Computed values

[PET-MAD-S 1.6 (machine-learned potential)] orthorhombic Ti3Si (titanium silicide) in Pmmn: atomic volume = 15 Å³/atom